{"formula": "clean (0001) surface of ruthenium", "case": "reaction Ta(NtBu)(NMe2)3 → Ta(NtBu)(NMe2)2* + NMe2* (Ta(NtBu)(NMe2)3 = (tert-butylimido)tris(dimethylamido)tantalum) at a full inhibitor layer of aniline (bound by aniline → C6H6N* + ½ H2; 1.9 per nm²), surface cell area 1.57 nm²", "xc": "optB88-vdW//r2SCAN+rVV10", "remark": "not checked against measurements", "E(adsorbed products) − E(separated reactants) [eV]": -0.92}
{"formula": "low-cristobalite SiO2(101) with 4.9 single silanol groups per square nanometre", "case": "reaction O-AlEt2* → O-Al(CH2CH2)* + C2H6 (hydrogen transfer between ligands; following O-H* + AlEt3 → O-AlEt2* + C2H6; the grafted Al is bonded to one O and one OH of the surface), 1.63 nm² supercell", "xc": "rev-vdW-DF2//r2SCAN+rVV10", "remark": "not checked against measurements", "E_rxn to fully separated products [eV]": 1.77, "ΔE_r to the adsorbed product state, prior to desorption [eV]": 1.54, "desorption energy of the gaseous product [eV]": 0.23}
{"formula": "reaction Mo(Cp)* → Mo* + (Cp)* on Mo(321)", "xc": "optB88-vdW//rev-vdW-DF2", "remark": "this method puts whole depositions too far uphill", "surface reaction energy ΔE, each adsorbate in its own cell [eV]": -0.34}
{"formula": "the reaction CH3CH* → CH3* + CH* on Rh(211)", "xc": "optB88-vdW//rev-vdW-DF2", "remark": "not checked against measurements", "surface reaction energy ΔE, each adsorbate in its own cell [eV]": -0.22}
{"formula": "OCHCHCO(a) → OCCHCO(a) + H(a) on the Co(0001) facet", "xc": "RPBE//rev-vdW-DF2", "remark": "not checked against measurements", "surface reaction energy ΔE, each adsorbate in its own cell [eV]": -0.27}